{"compound": "trigonal Al5N6Sc", "space_group": "P3m1, #156", "system": "neutral vacant nitrogen site (VN) (site 2 of 6), 48 atoms per supercell", "method": "DD-r2SCANH", "computed highest occupied to lowest unoccupied eigenvalue gap [eV]": 1.518, "total spin moment per cell [Bohr magnetons]": 1, "largest local magnetic moment (spin contribution) [Bohr magnetons]": 0.087}
{"compound": "trigonal ordered Cd0.75Zn0.25S0.5Te0.5", "space_group": "P3m1, #156", "system": "(11-20) surface plane, thickness t = 10.7 Å", "method": "LDA", "EA [eV]": 4.45}